Simulation summary

N₂H₄* dissociation to NH₂NH* + H* on CH₂CHCH₂/Mo(321) with 2.7 CH₂CHCH₂ species/nm², lateral cell area: 1.11 nm²
functional: RPBE//rev-vdW-DF2
remark: the layer rearranges into a higher form than its reference, and a lower one may exist
energy barrier for the surface reaction from the adsorbed initial state: 0.49 eV

initially bare Si(100), with buckled dimers (p(2×2)), after adding 13.5 F per nm², one impact of a neutral 50 eV Ar atom, incident along the normal, aimed at a point 0.1 Å from the middle of the widest gap between the top atoms, on a line that passes 1.44 Å from F 0.5 Å below the top and 0.89 Å from Si 3.5 Å below the top, slab at 0 K, depths below the host's highest atom, negative above it
functional: r2SCAN molecular dynamics
remark: one trajectory, not a mean
shortest projectile–atom distance in the 26.8 fs snapshot: 2.06 Å
shortest projectile–atom distance in the 31.4 fs snapshot: 2.06 Å
shortest projectile–atom distance in the 39 fs snapshot: 1.41 Å
shortest projectile–atom distance in the 95.3 fs snapshot: 3.07 Å
shortest projectile–atom distance in the 221.3 fs snapshot: 2.13 Å
shortest projectile–atom distance in the 347.3 fs snapshot: 2.87 Å